Calculated properties

## Heusler Co2MnSi (space group Fm-3m), (210) surface
r²SCAN results
surface energy σ: 2.65 J m-2

## Os2RuO6 (0 0 1) (space group Pbcn)
r²SCAN results
work function: 4.95 eV

## Ni4CuO5 (space group C2/m)
r2SCAN+U results
computed direct band gap: 1.48 eV

## FeNbGe (space group Pnma)
r²SCAN results
shear modulus μ: 84 GPa
elastic modulus: 216 GPa

## TaHf2MnN5 (space group C2/m)
r²SCAN results
computed direct band gap: 1.34 eV

## La2Co3Ni7 (space group P6/mmm)
r²SCAN results
shear modulus μ: 37 GPa
elastic modulus: 102 GPa

## AuTaSe (space group C2/m)
r2SCAN+rVV10 results
density: 13.21 g/cc
signed distance to the hull of all other phases (positive above): 60 meV atom⁻¹
E_coh per atom: 5.42 eV per atom
D(E_F): 0.39 per eV per atom

## In5Rh2Co8Ti5 (space group I4/mmm)
r²SCAN results
shear modulus μ: 85 GPa
elastic modulus: 217 GPa